Compound & Space group & System & Theory & Remark & Result \\
\hline
layered hexagonal ZnO doped with 8.33 cat% Cd, held flat & - & on a wurtzite-phase (0001) template at +1% epitaxial strain, single quasirandom Zn44Cd4O48 supercell & HSE06 on r2SCAN+rVV10 geometries & not checked against measurements & energy relative to the wurtzite film 229.9 meV per formula unit \\
α-cristobalite SiO2(101) with a single-silanol density of 4.9 nm⁻² & - & band of the symmetric Hf-O stretch of O bonded to C and Hf (mixed with the O-C stretch of CH3 bonded to O; one mode per cell) at the reacting site after the step O-Hf(OMe)3* + H2O → O-Hf(OH)(OMe)2* + MeOH (earlier: Hf(OMe)4 monomer binds at O-H and loses OMe as MeOH), slab model with a cell area of 1.6 nm² & r2SCAN+rVV10 & the product may have lower forms & mean length of the stretching bonds 1.905 Å; Cartesian force constant between the bond's two atoms (along the bond) 25.3 eV/Å² \\
O vacancy capturing one H in amorphous In-Sn-O (In:Sn = 1:1) & - & site average, EF at the conduction-band edge, referenced to ½O2 and ½H2 & r2SCAN meta-GGA & a learned potential made the glass; not checked against measurements; some of its traps are shallow in r2SCAN, and may ionise in a larger cell; at some sites another trap is over 1 eV lower & formation energy (charge -1) 4.85 eV \\
Pd at the Σ7 (321)[-111] symmetric tilt grain boundary in fcc Cu & - & substituting for Cu 1.8 Å from the boundary plane, one solute atom per 0.96 nm² & r2SCAN meta-GGA & this method missed its lab check & segregation energy from a substitutional site in bulk Cu (negative if bound) -0.18 eV \\
the reaction SiCl4* → SiCl3* + Cl* on Si-terminated tetragonal MoSi2(112) precovered with 2.4 (CH3)3CN per nm² & - & 1.65 nm² cell & rev-vdW-DF2 & this method missed its lab check on clean surfaces' barriers; the barrier may be too high, as the path starts above the reactants' lowest state; the surface itself rearranges; the layer rearranges into a higher form than its reference, and a lower one may exist; the barrier may be too low, as DFT didn't follow the whole path & activation barrier from the adsorbed reactant 1.65 eV; energy of the transition state relative to the gas-phase reactant 1.24 eV \\
gaseous S(OtBu)2 & - & name: bis(tert-butoxo)sulfur & binary-encounter-Bethe (BEB) theory on G0W0 levels//ωB97X-D3(BJ) & not checked against measurements & total electron-impact ionization cross section at 70 eV 30.3 Å²; total electron-impact ionization cross section at 100 eV 29.6 Å²; total electron-impact ionization cross section at 200 eV 23.6 Å²; total electron-impact ionization cross section at 500 eV 13.9 Å²; total electron-impact ionization cross section at 1000 eV 8.40 Å² \\
the reaction Si3H8* + F* → SiH3SiH2SiH2* + HF* on Si-terminated TaSi2(10-12) precovered with 15.7 F per nm² & - & 1.53 nm² cell & rev-vdW-DF2 & the layer has a lower arrangement that the search missed; the barrier may be far too high, as the path may not begin at the reactant's lowest pose; the surface itself rearranges; the layer rearranges into a higher form than its reference, and a lower one may exist; the search may have missed a lower arrangement of the layer; may include a further rebuilding of the surface & Si-H distance in the transition state (breaking bond) 1.83 Å; H-F distance in the transition state (forming bond) 1.19 Å; magnitude of the transition state's imaginary frequency (rigid slab) 920 cm-1; net Bader charge on the adsorbate in the transition state -0.07 e; zero-point correction to the forward barrier -0.09 eV \\
bare Mo(110) & - & ordered monolayer of the alcohol C10H5F17O (R-OH → RO* + ½ H2, R = 1H,1H,2H,2H-perfluorodecyl) & optB88-vdW on rev-vdW-DF2 geometries & this kind of calculation missed its lab check & packing density with the lowest energy per molecule (out of 2.38, 2.86 and 3.58) 2.86 molecules/nm² \\
InN (P63mc) with Si on 6.25% of the In sites (2.0×10²¹ cm⁻³) & - & periodic array of neutral dopants, at the undoped r2SCAN lattice, no spin-orbit coupling & r2SCAN meta-GGA & not checked against measurements & band velocity relative to the undoped band's (corrected for the array's band folding, at the Fermi surface) 0.92; spectral weight kept by the unfolded band (at the Fermi surface) 82 %; share of the band on Si (at the Fermi surface) 2.5 %; share of the band on the replaced atom before doping (at the Fermi surface) 2.5 % \\
tetragonal TiAl3 (titanium trialuminide) & #139 & I interstitial defect (I_i), minimum-energy configuration, I_Al plus kicked-out Al, I coordination 4 Ti + 8 Al, off-lattice host Al, μ_I from HI (reactant) and H2 (product) & RPBE on rescaled r2SCAN geometries & not checked against measurements; the lowest interstitial has a host atom off its site, which may take a high barrier to reach; a lower, broken-up form of the interstitial isn't counted & solution energy (without zero-point energy) 5.21 eV; solution energy (with zero-point energy from r2SCAN) 5.23 eV \\
conversion of S(O)2(OH)(OOH) and GeH(OH)(GeH3)2 to H2SO4 and GeH(OH)(GeH3)(OGeH3) in an aqueous medium & - & purely implicit solvation in pure water, undissociated molecules at 1 M & DLPNO-CCSD(T)/CBS//B3LYP-D4 plus ωB97M-V/SMD solvation & checked against only a few measurements & Gibbs energy of reaction at 25 °C -393.5 kJ/mol \\
water attack on cluster-modeled SiGe (GeH2(SiH3)-SiH3) with Ge-Si bond rupture in aqueous solution & - & direct mechanism in pure water, no adduct, 6 extra explicit H2O & ωB97M-V/C-PCM//B3LYP-D4 & this method missed its lab check; in ωB97M-V/SMD it lies below a neighboring minimum, so is no barrier from that side & Gibbs energy of the second transition state relative to the separated reactants (2 H transfers, 25 °C) 188.1 kJ/mol \\
bare (010) surface of NiSi (space group Pnma, b < a and b < c) & - & N atom (bonded to 2 C and Sn; one of 2 alike) of intact adsorbed Sn(NMe2)4, θ = 0.44 nm⁻² & r2SCAN+rVV10 & the thin slab distorts; the surface is metastable, as it has a lower form; at best metastable, as a reacted form is lower & shortest bond length N-C 1.44 Å; longest bond length N-C 1.45 Å; bond length N-Sn 2.07 Å; height above the adsorbate-free surface's top heavy atom 3.9 Å \\
clean Ge(001)-2×1 & - & band of the Ge-Si stretch of SiH2 bonded to C and Ge (one mode per cell) at the reacting site after the step SiH3CH3(g) → SiH2CH3* + H* (at the two atoms of one dimer (bare Ge and bare Ge)), 2.6 nm² cell & rev-vdW-DF2 & the product may have lower forms & mean length of the stretching bonds 2.394 Å \\
complex of a Si vacancy and 3 added H near the a-SiO2/a-InGaZnO4 interface & - & 1.8 Å into the a-SiO2 from interface 1 & TASK & one site in one model; a metastable level in HSE06; includes a wider rearrangement of the stack; an unsure charge correction; the same calculation in HSE06 missed its lab check & transition level above valence band of amorphous InGaZnO4 (0/-1) 0.36 eV \\
O_i in a-In-Ga-Zn-O (In:Ga:Zn = 3:1:1) & - & charge -2, as an oxide ion, with O bonded to In at 2.15 Å, In at 2.15 Å, In at 2.20 Å, In at 2.30 Å & r2SCAN meta-GGA & a learned potential made the glass & highest harmonic wavenumber of the defect's atoms, with the host held 500 cm-1; Bader charge of that O -1.30 e \\
uncharged 180° domain wall in an NbOI2-type monolayer of NbOFCl (Cl and F on alternate bridges, with the metals paired across Cl) & - & started between two pairs of chains, two walls per 2 cells & DFT (PBEsol) & not checked against measurements; the wall may be at a saddle, and functionals differ widely & wall energy (negative if stripes are preferred) -2.01 meV/Å; peak polar displacement between the walls as a share of the uniform layer's 1.07 \\
theta-Al2O3 & C2/m & N on O's site next to Si on Al's site, charge +1, spin 1/2, on the Al site with 4 O at a mean 1.77 Å and the O site with 3 Al at a mean 1.79 Å, about C1 symmetry, nucleus: Si with 3 O at 1.64 to 1.67 Å and 1 N at 1.72 Å, part of the defect, 1.72 Å from the atom with the most spin & PBEsol on HSE06 geometries & the isotropic part lacks core polarization & isotropic ²⁹Si hyperfine coupling a 31.1 MHz; axial ²⁹Si hyperfine coupling b (A∥ = a + 2b) 0.70 MHz \\
germanium interstitial in amorphous TiO2 & - & in charge state +2, EF = (E_VBM + E_CBM)/2, averaged over the most favourable site per cell & r2SCAN+rVV10 on r2SCAN geometries & not checked against measurements; a learned potential made the glass & solution energy (against bulk Ge) -1.75 eV; solution energy (against a free Ge atom) -5.81 eV \\
cubic Si (silicon) & #227 & substitutional Mg on the Si site at the 90° Shockley partial dislocation, Burgers vector 1/6⟨112⟩, line along ⟨110⟩, glide plane (111), core structure: glide set, with the single-period reconstruction, one defect per 15.4 Å of line & r2SCAN meta-GGA & this method missed its lab check & binding energy to the dislocation (positive if they attract, Fermi level at mid-gap, charge 0 at the core and -1 in the bulk) 1.44 eV; binding energy to the dislocation (positive if they attract, charge 0) 1.55 eV; binding energy to the dislocation (positive if they attract, charge -1) 1.25 eV; binding energy to the dislocation (positive if they attract, charge -2) 1.23 eV \\
Zn-alloyed rock-salt CaO containing 1 Zn in place of Ca per 16 formula units & - & I4mm, cell relaxed at zero pressure & DD-PBE0 on r2SCAN+rVV10 geometries & not checked against measurements; functionals give different space groups & calculated band gap 6.27 eV \\
aqueous cleavage of the Si-C bond of Si(OH)2-CH2 in the ring Si(OH)2CH2(SiH2CH2) (a cluster model of SiC or SiCO) by F⁻ & - & extra explicit waters: 3, etchant: 1 M, mechanism: associative & r2SCAN-D4/SMD//B3LYP-D4 & this method missed its lab check & Gibbs energy barrier at 25 °C (largest rise from the reactants or any minimum reached first) 63.2 kJ/mol; log10 of the Eyring rate per bond in s⁻¹ (25 °C, 1 mol/L of etchant) 1.7 \\
interstitial C at the coincidence interface of IrAl(110) with O-terminated α-quartz SiO2(0001) & - & one solute atom per 1.27 nm², with SiO2 strained 1.4% and -0.6% to fit a 10:6 surface-cell match at 0° rotation & r2SCAN meta-GGA & not checked against measurements; an idealized interface, with no sites tried inside the SiO2; the partner has distorted; the host has moments that may be an artifact & segregation energy from an interstitial site in bulk IrAl (negative if bound) (most stable site) -4.97 eV \\
adsorbate-free Ta (110) facet & - & surface Ta atom (bonded to 10 Ta, and to B of the adsorbate; level with the adsorbate-free surface's top heavy atom) beside the adsorbed product of the step BH3 → BH2* + H*, θ = 0.81 nm⁻² & r2SCAN on r2SCAN+rVV10 geometries & the product may have lower forms & Bader charge of Ta (ground state) 0.13 e; Bader charge of Ta (with the core hole, counting its charge) -0.58 e \\
elementary step CNH* → CN* + H* at the Si/Ti-terminated (0001) surface of Ti5Si3 & - & - & RPBE//rev-vdW-DF2 & the program warned about an electronic state; an adsorbed atom has sunk below the surface & activation barrier from the adsorbed reactant 0.02 eV \\
a-GaZnO (Ga:Zn = 1:1) & - & Ga atom (neighbours O at 1.85, 1.87 and 1.90 Å; H at 1.63 Å; nearest metal Zn at 2.95 Å; 1.63 Å from the defect) at an O vacancy holding one H (charge 0; as H on metal; the missing O was bonded to 3 Ga; nearest metals Ga at 1.9 Å, Ga at 2.0 Å, Ga at 2.4 Å, Zn at 2.9 Å and Zn at 3.4 Å) & LAK on r2SCAN geometries & a learned potential made the glass; it may ionize in a larger cell; this form is never the stable one in HSE06 & net s spin on the atom (in its PAW sphere) 0.073 electrons; net p spin on the atom (in its PAW sphere) 0.051 electrons; net d spin on the atom (in its PAW sphere) 0.000 electrons \\
wurtzite CdSe (P63mc) with Al on 6.25% of the Cd sites (1.1×10²¹ cm⁻³) & - & periodic array of neutral dopants, at the undoped r2SCAN+rVV10 lattice, site symmetry 3m & r2SCAN meta-GGA & not checked against measurements & mean nearest-neighbor distance of Al 2.441 Å; shortest nearest-neighbor distance of Al 2.433 Å; longest nearest-neighbor distance of Al 2.444 Å; displacement of Al from the lattice site 0.00 Å; mean nearest-neighbor distance of the replaced atom in the undoped host 2.642 Å \\
diamond (space group Fd-3m) doped with 3.12 at.% substitutional gallium on carbon sites (5.5×10²¹ atoms/cm³) & - & periodic charge-neutral doping, pristine r2SCAN lattice constants, SOC not included & HSE06 on r2SCAN geometries & not checked against measurements; its carriers are neither clearly free nor bound; the valence band edge is ill-defined & shift on doping of the lowest level into which the valence band edge splits -1.507 eV; spectral weight of the lowest level into which the valence band edge splits 30 %; shift on doping of the second-lowest level into which the valence band edge splits 1.133 eV; spectral weight of the second-lowest level into which the valence band edge splits 63 % \\
a-GaZnO (Ga:Zn = 2:1) & - & Ga atom (with a share of the trapped electrons; neighbours O at 1.85, 1.86 and 1.93 Å; nearest metal Ga at 2.47 Å; 4.62 Å from the defect) at interstitial H (charge -1; as a hydroxyl; nearest metals Ga at 2.5 Å, Ga at 2.7 Å, Ga at 3.1 Å, Ga at 3.3 Å and Ga at 3.3 Å) & r2SCAN ΔSCF & not checked against measurements; a learned potential made the glass; metals trap two of the electrons; includes a lasting rearrangement of the glass; without the cell's charged background, about 0.2 eV higher per unit of positive charge & core-level Ga 2p binding-energy shift (relative to its element's mean in the defect-free film) -0.27 eV \\
amorphous In-Ga oxide (In:Ga = 2:1) & - & O atom (bonded to 2 In and 1 Ga; 3.01 Å from the defect) at interstitial H (charge -1; as H on metal; nearest metals In at 1.9 Å, In at 1.9 Å, Ga at 2.6 Å, In at 3.2 Å and Ga at 3.3 Å) & LAK on r2SCAN geometries & such values missed their lab check; a learned potential made the glass; usually not the lowest form at this charge; includes a lasting rearrangement of the glass & quadrupole coupling C_Q of ¹⁷O 4.86 MHz \\
amorphous 1:4:1 indium-gallium-zinc oxide & - & O atom (bonded to 3 Ga; 3.78 Å from the defect) at an O vacancy holding one H (charge +1; as H on metal; the missing O was bonded to 1 In and 3 Ga; nearest metals Ga at 1.9 Å, Ga at 2.1 Å, Ga at 2.5 Å, In at 2.5 Å and Ga at 3.2 Å) & HSE06 on r2SCAN geometries & such values missed their lab check; a learned potential made the glass & quadrupole coupling C_Q of ¹⁷O 4.73 MHz \\
aqueous cleavage of the Ge-N bond of Ge(OH)3-NHGeH3 (a cluster model of germanium oxynitride) by H2O2 (keeping its O-O bond) & - & extra explicit waters: 3, etchant: 1 M, mechanism: associative & ωB97M-V/SMD//B3LYP-D4 & this method missed its lab check & Gibbs energy barrier at 25 °C (largest rise from the reactants or any minimum reached first) 53.3 kJ/mol; log10 of the Eyring rate per bond in s⁻¹ (25 °C, 1 mol/L of etchant) 3.5 \\